Calculated properties

Boltzmann equation in PET-OMat, on a structure that the potential relaxed and DFT didn't predicts that CuHg3O4 (P-4) (temperature: 300) has a share of the lattice thermal conductivity that is tunnelling between modes at 300 K by the Boltzmann equation in a learned potential of 47.00 %, a share of the heat-carrying phonons' scattering that is by four-phonon collisions at 300 K by the Boltzmann equation in a learned potential of 19.0 %, a free path beyond which half of the heat is carried at 300 K by the Boltzmann equation in a learned potential of 4.6 nm, a lattice thermal conductivity along a at 300 K by the Boltzmann equation in a learned potential of 0.96 W/(m K), a lattice thermal conductivity along b at 300 K by the Boltzmann equation in a learned potential of 0.96 W/(m K) and a lattice thermal conductivity along c at 300 K by the Boltzmann equation in a learned potential of 0.60 W/(m K).